| Crystal | Case | Theory | Remark | Energy of the transition state relative to the gas-phase reactant [eV] |
|---|---|---|---|---|
| the reaction MoF6* → MoF5* + F* on Mo(110) precovered with 10.7 F per nm² | 1.12 nm² cell | optB88-vdW//rev-vdW-DF2 | the same calculation in rev-vdW-DF2 missed its lab check on clean surfaces' barriers; the layer has a lower arrangement that the search missed; the layer rearranges into a higher form than its reference, and a lower one may exist; any barrier to entering the layer is left out; DFT didn't follow the whole path | -1.62 |
| the reaction N2H4* → NH2NH* + H* on Ru(0001) precovered with 1.3 (Cp) per nm² | 1.59 nm² cell | RPBE//rev-vdW-DF2 | any barrier to entering the layer is left out | 0.43 |
| dissociation of adsorbed O₂ into 2 adsorbed O atoms on Ir(111) at an O precoverage of 5.8 nm⁻² | 1.03 nm² cell | RPBE//rev-vdW-DF2 | any barrier to entering the layer is left out | -0.28 |
| surface reaction CH₃CH₂OH_ads → CH₂CH₂OH_ads + H_ads on Rh(111) with 9.9 × 10¹⁴ cm⁻² of preadsorbed CO | 1.01 nm² cell | optB88-vdW//rev-vdW-DF2 | the same calculation in rev-vdW-DF2 missed its lab check on clean surfaces' barriers; any barrier to entering the layer is left out | 0.32 |